Calculated properties

We ran PET-MAD-S 1.6 (machine-learned potential) on WRuGe2 (Fm-3m) and found that its B_0 is 196 GPa.